DFT results

intragranular diffusion of O in bulk Ru by PBEsol (remark: the same calculation in r2SCAN missed its lab check) -> migration barrier of interstitial O 1.04 eV